SrTe (space group P63/mmc), (10-10) surface, 11.9 Å film
functional: DFT-HSE06
surface energy: 0.46 J/m²

Y2AuSi2 (space group P4/mbm), (100) surface, 13.6 Å film
functional: DFT (LDA)
remark: doubtful: it includes the strain energy of another functional's geometry
surface energy: 1.67 J/m²

(110) MgHgTe2 surface (space group I-42d), 13.7-Å-thick slab
functional: DFT-PBEsol
surface energy: 0.26 J/m²

(001) MgZnSi2O6 surface (space group C2/c), 7.4-Å-thick slab
functional: DFT-PBEsol
surface energy: 1.40 J/m²